[HSE06 hybrid DFT] wurtzite OZn, Ir substitutional on Zn (IrZn), charge +1, spin 1, about Cs symmetry, nucleus: Zn with 4 O at 1.96 to 1.99 Å, 3.19 Å from the atom with the most spin, mean of 2 alike: ⁶⁷Zn quadrupolar coupling constant CQ = 8.07 MHz, ηQ = 0.25, Voronoi spin population of the atom = 0.009 electrons, s contribution to the site's PAW-sphere spin magnetisation = -0.001 electrons, site-projected net spin of p character (PAW sphere) = -0.001 electrons, d-projected spin magnetization within the atom's PAW sphere = 0.005 electrons